Simulation summary

When LuZnPO [R-3m] is calculated with r2SCAN meta-GGA, the d$_{NN}$(Lu–O) is 2.20 Å and the d$_{NN}$(Zn–P) is 2.34 Å.

When Bi$_2$PdFeZr$_2$ [#122] is calculated with HSE06 hybrid DFT, the calculated energy band gap is 1.04 eV.

When Nb4InC2N [P-6m2] is calculated with r2SCAN meta-GGA, the CIELAB lightness L* is 77, the CIELAB a* is 0.00, the CIE b* is 1 and the CIELAB chroma is 1.

We ran r2SCAN meta-GGA on SnPdNd [#189] and found that its hyperbolic bandwidth is 0.00 eV and its ⟨ε$_2$^inter⟩ (800–2500 nm) is 26.

We ran r2SCAN meta-GGA on jarandolite (CaB$_3$O$_7$H$_3$) and found that its hydrogen 1s occupation number per atom is 0.4, its centroid of the occupied H 1s PDOS (E$_{VBM}$ = 0) is -6.00 eV, its boron 2p occupation number per atom is 1.1, its centroid of the occupied B 2p PDOS (E$_{VBM}$ = 0) is -4.98 eV, its oxygen 2p occupation number per atom is 5.0 and its centroid of the occupied O 2p PDOS (E$_{VBM}$ = 0) is -2.84 eV.

We ran r2SCAN meta-GGA on Sr2ZrIrO6 [Fm-3m] and found that its d ln μ/d ln V of the magnetic moment μ is 0.13 and its bulk modulus (K) is 185 GPa.

When C$_{14}$H$_{20}$N$_2$O$_4$ [#15] is calculated with r2SCAN+rVV10, the ΔE$_{hull}$ is 166 meV atom⁻¹, the cohesive energy is 4.67 eV/atom and the density is 1.43 g/cc.

We ran r2SCAN+U on BiFeO$_5$As [#2] and found that its volume per atom is 13.6 Å³/atom.